Computed values

With r²SCAN, we obtain for Co and Fe on each other's sites in Fe3Co (P4/mmm) (charge: 0) an energy to exchange two nearby atoms of 0.00 eV.

Calculations on Ni on Mg's site in geikielite (MgTiO3) (R-3) with r2SCAN with HSE06 band edges (remark: further charges may be stable) yield an emission width at 300 K (electron capture at charge +1) of 0.65 eV.

Calculations on Te on Sb's site in K2AgSb (Cmcm) (in the growth that favours it most) with r2SCAN+rVV10 with HSE06 band edges yield a formation energy with Fermi level in mid gap of 0.91 eV.

With PBE0, we obtain for a nearest-neighbor Si_{Ge}–Al_{Ge} pair in rutile GeO2 a binding energy (positive if they attract) (Al_Ge(0) + Si_Ge(0) → Al_Ge–Si_Ge(0)) of 0.17 eV and a binding energy (positive if they attract) (Al_Ge(-1) + Si_Ge(0) → Al_Ge–Si_Ge(-1)) of 0.00 eV.

Calculations on a hexagonal MnNiGe(0001) slab (a half-occupied layer of Mn termination above NiGe) with r²SCAN yield a surface energy of 1.2 J/m2.

With DD-RSH-CAM, we obtain for S on P's site in CdSbP (C2) a transition level above valence band (+1/0) of 0.65 eV and a transition level below conduction band (+1/0) of 0.00 eV.

Calculations on In_{Cd} in orthorhombic Mg2CdS3 (Fdd2, no. 43) with r2SCAN with HSE06 band edges (remark: further charges may be stable) yield a unpaired electrons (charge +1) of 0.00 and a unpaired electrons (charge 0) of 1.

With r²SCAN, we obtain for an isolated P solute atom in orthorhombic LaMnSi2 (Cmcm, no. 63) (remark: it replaces Si) a heat of solution at saturation of 0.95 eV and a change of volume of -1.3 Å³ per solute atom.

Calculations on an orthorhombic inverse perovskite Ca3GeO(0 0 1) slab (Pnma, no. 62) (2 Ca termination above Ca) with r²SCAN (remark: The ionisation energy lies outside the usual range, so it may be wrong) yield a surface energy of 0.8 J/m2.

Calculations on monoclinic NaSnGeCl5 (C2/c, no. 15) with r2SCAN+rVV10 yield a volume of 28 Å³/atom.

With r2SCAN+rVV10 with HSE06 band edges, we obtain for V_{Al} in defect chalcopyrite ZnAl2Te4 (site 2b, x/a = 0, y/b = 0, z/c = 0.5) (remark: further charges may be stable) a transition level above valence band (+3/+2) of 0.20 eV, a transition level below conduction band (+3/+2) of 2.24 eV, a transition level above valence band (+2/+1) of 0.35 eV, a transition level below conduction band (+2/+1) of 2.09 eV, a transition level above valence band (+1/-1) of 0.37 eV and a transition level below conduction band (+1/-1) of 2.08 eV.

Calculations on Li_{i} in monoclinic Li5ReO6 (C2/m, no. 12) (growth conditions giving the lowest defect formation energy) with r2SCAN with HSE06 band edges (remark: further charges may be stable) yield a formation energy with Fermi level at valence band top (charge +1) of -2.45 eV and a formation energy with Fermi level at valence band top (charge 0) of 0.30 eV.

Calculations on a monoclinic Ca2BiFeO6(1 1 0) slab (C2/m, no. 12) (a half-occupied layer of Bi termination above O) with r2SCAN+U yield a moment within spheres of topmost atoms (Fe) of 3.23 μB.

Calculations on a nearest-neighbor Ga_{Si}–Al_{Si} pair in quartz (SiO2) (P3221, no. 154) with HSE (remark: the host may rearrange around Al_Si–Ga_Si(+1); shallow levels aren't counted) yield a highest stable charge of 1 e.

Calculations on a monoclinic Ti7P4(2 0 -1) slab (C2/m, no. 12) (a half-occupied layer of Ti termination above P) with r²SCAN yield a surface energy of 1.9 J/m2.

Calculations on an orthorhombic Rb2Pt(CN)4(1 0 1) slab (Imma, no. 74) (N termination above Rb, from the bulk band edges) with HSE yield an electron affinity of 3.2 eV.

With r²SCAN, we obtain for neutral Vac_{V} in orthorhombic TaVMn (Cmcm, no. 63) (V-rich regime) (remark: ends as Mn on V's site beside a vacancy of Mn) a defect formation energy of 2.5 eV.

Calculations on Ge_{B} in rhombohedral Ca3(BO3)2 (R-3c, no. 167) with r2SCAN with HSE06 band edges (remark: further charges may be stable) yield an emission width at 300 K (electron capture at charge 0) of 0.79 eV.

With r²SCAN, we obtain for an orthorhombic ZnSiO3(1 0 0) slab (Ibam, no. 72) (O termination above Si and 2 O, from the bulk band edges) an ionization energy of 8.4 eV.

With r²SCAN, we obtain for a monoclinic TiSn9O20(1 1 -1) slab (C2/m, no. 12) (5 O termination above 5 Sn, from the bulk band edges) an electron affinity of 6.2 eV.

With r²SCAN, we obtain for the (110) surface of La3NbO7 (Pnma) (ending in half a plane of O over O, O, 2 O, 2 O, 2 La, La2Nb2, 2 La, 2 O, 2 O, O, O, 2 O and O, from the bulk band edges) an electron affinity of 2.7 eV.

With r²SCAN, we obtain for a trigonal Fe5Ge(0001) slab (P-3m1, no. 164) (Fe termination above Fe and Fe) a work function of 3.8 eV.

Calculations on interstitial O in BaMo4O8(PO4)2 (I-42m) with r2SCAN with HSE06 band edges (remark: further charges may be stable) yield a transition level above valence band (0/-1) of 1.83 eV, a transition level below conduction band (0/-1) of 1.38 eV, a transition level above valence band (-1/-2) of 2.93 eV and a transition level below conduction band (-1/-2) of 0.29 eV.

With r²SCAN, we obtain for BaPdSi3 (I4mm) a nearest neighbours (Pd–Si) of 2.47 Å, a nearest neighbours (Si–Si) of 2.58 Å and a nearest neighbours (Ba–Si) of 3.33 Å.